Simulation summary

When the AsLaNiRhSn(1 0 0) surface (P4/nmm) (6.4 Å film) is calculated with LDA (remark: doubtful: the cell's symmetry or starting geometry may have kept it from a lower structure), the work function is 4.13 eV.

We ran r2SCAN+D3(BJ) on a freestanding sheet of S<sub>5</sub>SeTa<sub>2</sub>W (Cm) (2 layers) (remark: doubtful) and found that its work function is 5.91 eV.

We ran HSE06 on the AuBaPd<sub>2</sub>(11-20) surface (R-3m) (11.6 Å film) and found that its work function is 3.47 eV.

When the Ca<sub>2</sub>GaPd<sub>2</sub>(1 0 0) surface (C2/c) (4.8 Å film) is calculated with r2SCAN, the work function is 2.94 eV.

We ran HISS+SOC on the Al<sub>2</sub>Ta<sub>3</sub>(1 0 0) surface (P4/mbm) (17.3 Å film) and found that its work function is 4.27 eV.

When the (111) surface of Ti3In (Pm-3m) (7.1 Å film) is calculated with HSE06, the work function is 4.26 eV.

When the CaRhSb<sub>2</sub>(1 0 0) surface (P4/nmm) (8.6 Å film) is calculated with HSE06, the work function is 3.94 eV.

We ran r2SCAN on the Pd<sub>2</sub>Pt<sub>3</sub>Zn<sub>4</sub>(10-10) surface (P-3m1) (11.1 Å film) and found that its work function is 4.82 eV.

We ran r2SCAN on the (111) surface of La6CSb2 (Fm-3m) (17.3 Å film) and found that its work function is 2.77 eV.

We ran r2SCAN on the (010) surface of LaY5Bi6 (C2/m) (13.4 Å film) and found that its work function is 3.88 eV.

We ran PBEsol on the CuRh<sub>3</sub>(11-20) surface (P-6m2) (5.3 Å film) and found that its work function is 4.78 eV.

When the (001) surface of TaV2Ge6 (C222) (13.2 Å film) is calculated with HSE06 (remark: doubtful), the work function is 4.44 eV.

We ran r2SCAN on the HfNb<sub>2</sub>Si<sub>2</sub>Zr(1 0 0) surface (I4mm) (5.7 Å film) and found that its work function is 3.90 eV.

When the (110) surface of TiVRuSn (F-43m) (6.7 Å film) is calculated with PBEsol, the work function is 4.38 eV.

When the (010) surface of Mo6Ag (Fmmm) (6.6 Å film) is calculated with BEEF-vdW, the work function is 4.86 eV.

We ran HSE06 on a (0 1 0) slab of orthorhombic gersdorffite (AsNiS) (11.2 Å film) and found that its work function is 5.10 eV.

When a (010) film of LaCo2Zn5 (about 7 Å thick (on the ordered crystal's own axes), with Cd for the outermost Zn) is calculated with vdW-DF-cx, the work function is 4.00 eV.

We ran rev-vdW-DF2 on the Ag<sub>2</sub>Ba<sub>2</sub>Ca<sub>3</sub>(1 1 0) surface (C2/m) (8.4 Å film) and found that its work function is 2.64 eV.

When the NiAs-type CoSb(11-20) surface (3.8 Å film) is calculated with r2SCAN+rVV10, the work function is 4.68 eV.

When the Co<sub>6</sub>FeNi<sub>2</sub>(0 1 0) surface (Immm) (11.0 Å film) is calculated with PBEsol, the work function is 4.51 eV.

When Te<sub>P</sub> in a sheet of P (1 in 48) is calculated with r2SCAN (remark: doubtful), the work function is 4.45 eV.

When the Al<sub>2</sub>CoNi<sub>2</sub>Ti(0 1 0) surface (Cmmm) (12.4 Å film) is calculated with HISS, the work function is 5.05 eV.

When the (100) surface of IrCu (C2/m) (17.1 Å film) is calculated with PBEsol, the work function is 5.36 eV.

We ran r2SCAN on the Ir<sub>4</sub>RuW<sub>5</sub>(1 1 0) surface (P4/mmm) (7.8 Å film) and found that its work function is 4.84 eV.

When the Al<sub>2</sub>InZn<sub>2</sub>(1 0 0) surface (I4/mmm) (5.9 Å film) is calculated with HSE06 (remark: doubtful), the work function is 4.34 eV.

We ran r2SCAN on the half-Heusler CoSnTa(1 1 0) surface (6.2 Å film) and found that its work function is 4.51 eV.

When the AuNiY(0 0 1) surface (P2<sub>1</sub>/c) (3.4 Å film) is calculated with r2SCAN+rVV10, the work function is 3.53 eV.

When the NbW<sub>8</sub>(1 0 0) surface (I4/mmm) (14.3 Å film) is calculated with HSE06, the work function is 4.34 eV.

We ran PBEsol on the Ru<sub>5</sub>SnTi<sub>4</sub>(1 0 1) surface (P4/mmm) (9.0 Å film) and found that its work function is 3.80 eV.

We ran PBEsol on a film with its surfaces parallel to the (111) planes of Pd<sub>3</sub>V (about 11 Å thick, with Pt for the outermost Pd) and found that its work function is 5.34 eV.

We ran HSE06 on the La<sub>2</sub>Sr(1 1 0) surface (I4/mmm) (7.9 Å film) and found that its work function is 2.67 eV.

When the GeNi<sub>2</sub>SbZr<sub>2</sub>(1 1 0) surface (I-42d) (6.3 Å film) is calculated with r2SCAN, the work function is 4.14 eV.